Calculations on Pt2Cu3Ag3 (R-3m) (2/2 SL) with EAM (force field) yield a V/N of 14.2 Å3/atom.
With MS1, we obtain for PNBrCl (Cm) (1 + 1 superlattice) (remark: doubtful) an electron effective mass m* of 2.72 m0.
With r2SCAN meta-GGA, we obtain for MgAl2Se2S2 (C2) (1/1 SL) a formation energy of -1.29 eV/atom.
Calculations on Li2MnCl4 (Cmmm) with SevenNet-l3i5 (machine-learned potential) yield a formation energy of -1.54 eV/atom.
Calculations on BaSrC4 (C2/m) (2/2 SL) with HSE06 hybrid DFT yield a mass per unit volume of 3.547 g/cm³, a mean NN distance of 1.784 angstrom, a unit-cell edge length a of 7.860 angstrom, a lattice constant b of 4.243 angstrom, a lattice constant c of 15.60 angstrom and a β angle of the conventional unit cell of 100.6 °.
With DFT-LDA, we obtain for a sheet of NiO2 an ionization energy of 8.36 eV.
Calculations on Ba4Pt2AuZn (P-6m2) with r2SCAN meta-GGA yield a unit-cell edge length a of 4.667 angstrom, a lattice constant c of 16.76 angstrom, a mass per unit volume of 6.314 g/cm³, a mean NN distance of 3.025 angstrom and an average distance between Ba and its 6 nearest neighbours of 3.357 angstrom.
With WC, we obtain for Ca2Ni3CuSiGe (P3m1) (2/2 SL) an electronic DOS in a window of about ±0.4 eV centered on the Fermi energy of 0.521 states/eV per atom.
Calculations on TaNbS4 (P-3m1) (4/4 SL) with rVV10 yield a formation energy of -1.16 eV/atom.
Calculations on LaCeCu2Si2 (P-6m2) (2 + 2 superlattice) with DFT (PBEsol) yield an electronic DOS in a window of about ±0.4 eV centered on the Fermi energy of 1.659 states/eV per atom, a spin polarisation near the Fermi level of 34.24 %, a Voigt–Reuss–Hill shear modulus of 44.50 GPa, a Hill Young's modulus EH of 114.9 GPa, a maximum site-projected spin moment of 0.476 μB and a νH of 0.291.
With DFT-LDA, we obtain for MgP2 (I4122) (remark: doubtful: it includes the strain energy of another functional's geometry) a formation energy of -0.39 eV/atom.
With r2SCAN+D3(BJ), we obtain for a sheet of Sb2S2Te (two layers, turned 180°, S over S) an electron affinity of 4.81 eV.
With HSE06 hybrid DFT, we obtain for PtWSe4 (R-3m) (2/2 SL) a computed VBM–CBM gap of 0.00 eV.
With PBEsol+DMFT, we obtain for Cr2TiSe4 (C2/m) a largest persistent d-electron local moment in the paramagnet of 3.572 μB and a maximum instantaneous local moment of a d shell of 3.758 μB.
Calculations on MgSnO3 (Cmcm) with DFT (PBEsol) yield a formation energy of -2.03 eV/atom.
With SCAN, we obtain for Zr4Ta2BiSb (P4/mmm) (1/1 SL) an electronic DOS in a window of about ±0.4 eV centered on the Fermi energy of 0.663 states/eV per atom.
Calculations on ZnGa2Se2S2 (Cmm2) (1/1 SL) with DFT (PBEsol) yield a hole effective mass (harmonic mean over directions) of 0.570 m0.
Calculations on MoWIrCo (P4/mmm) (2/2 SL) with r2SCAN meta-GGA yield a formation energy of -0.06 eV/atom.
With HSE06+D3, we obtain for a sheet of Sc2Se3 (two layers, parallel, Se over Sc) a computed minimum direct band gap of 2.914 eV and a bilayer binding energy of 0.208 J/m^2.
Calculations on MnSeS (P3m1) (1/1 SL) with HSEsol yield a total magnetic moment per atom of 1.00 Bohr magnetons per atom.
With PET-OMat-S (machine-learned potential), we obtain for B2 PdAl (Pm-3m) a longitudinal acoustic velocity (polycrystalline average) of 5.328 km s⁻¹, a shear sound speed (polycrystalline) of 2.579 km s⁻¹ and a Debye temperature from elastic constants of 353.5 K.
Calculations on ScCoBC (Pmm2) (3/3 SL) with MACE-MPA-0 (machine-learned potential) yield a V/N of 11.0 Å3/atom.
With r2SCAN meta-GGA, we obtain for Y3Sc3Zn2N2 (R-3m) (2/2 SL) a mass per unit volume of 4.838 g/cm³, a mean NN distance of 2.448 angstrom, a unit-cell edge length a of 6.479 angstrom, a lattice constant c of 31.74 angstrom, an average distance between Sc and its 2 nearest neighbours of 2.223 angstrom and an average distance between Y and its 2 nearest neighbours of 2.363 angstrom.
Calculations on Au4In4BiSb (P-3m1) (2/2 SL) with r2SCAN meta-GGA yield a mass per unit volume of 10.65 g/cm³, a mean NN distance of 2.823 angstrom, a unit-cell edge length a of 4.509 angstrom, a lattice constant c of 27.93 angstrom, an average distance between Sb and its 6 nearest neighbours of 2.991 angstrom and an average distance between Bi and its 6 nearest neighbours of 3.078 angstrom.